DFT results

Within r²SCAN+rVV10, the reaction O-Si(nPr)Cl2* + H → O-SiCl2* + C3H8 (ligand's removal by a hydrogen atom; following O-H* + Si(nPr)Cl3 → O-Si(nPr)Cl2* + HCl; the grafted Si is bonded to one O of the surface) on α-cristobalite SiO2(101) with 4.9 single silanols per nm² (1.63 nm² cell) is found to have a Bader charge of the reacting Si atom at the transition state of 2.66 e, a Bader charge of the reacting C atom at the transition state of -0.48 e and a Bader charge of the reacting H atom at the transition state of -0.01 e.